Calculated properties

At the PBEsol on r2SCAN+rVV10 geometries level, an unsupported (210) nanosheet comprising 8 cationic layers of antipolar Pbca-Hf0.5Zr0.5O2 (pristine surface, alternating planes of hafnium and zirconium, indexed using lattice parameters 10.0, 5.2 and 5.1 Å) (remark: not checked against measurements) shows a surface energy σ (mean of both faces) of 1.58 J/m², an E_rel (reference: bulk monoclinic P21/c) of 494.2 meV per cation, a parent-crystal ΔE vs. bulk monoclinic (P21/c) of 41.1 meV per cation and a magnitude of the vacuum-level step across the film of 0.10 eV. At the HSE06 on r2SCAN+rVV10 geometries level, a freestanding (100)-oriented monoclinic HfO2 (P21/c) thin film with a thickness of 8 cation layers (pristine surface) (remark: not checked against measurements) shows a surface energy σ (mean of both faces) of 1.82 J/m², an E_rel (reference: bulk monoclinic P21/c) of 386.5 meV per cation and a magnitude of the vacuum-level step across the film of 0.00 eV. At the LDA on r2SCAN+rVV10 geometries level, a free-standing (100) film of 6 cation layers cut from antipolar orthorhombic (Pbca) ZrO2 (indexed on a 10.1 × 5.3 × 5.1 Å cell, with 1 NH3 taken up on each face per 27 Å² cell) (remark: not checked against measurements) shows a surface energy σ (mean of both faces, relative to the crystal and free NH3 at 0 K) of 0.88 J/m², a total energy referenced to the bulk monoclinic (P21/c) crystal and isolated NH3 molecules at T = 0 K of 271.5 meV per cation, a parent-crystal ΔE vs. bulk monoclinic (P21/c) of 26.4 meV per cation and an integral adsorption energy per NH3, starting from the uncovered film (negative for exothermic uptake) of -1.785 eV. According to r2SCAN on r2SCAN+rVV10 geometries, a freestanding (100) film of orthorhombic TiO2 (brookite, space group Pbca) with a thickness of 6 cation layers (HF adsorbed on both surfaces at 1 per 28 Å² each, indexed to lattice parameters 9.2, 5.4 and 5.1 Å) (remark: not checked against measurements) has a surface energy σ (mean of both faces, relative to the crystal and free HF at 0 K) of 0.19 J/m² and an integral adsorption energy per HF, starting from the uncovered film (negative for exothermic uptake) of -1.673 eV.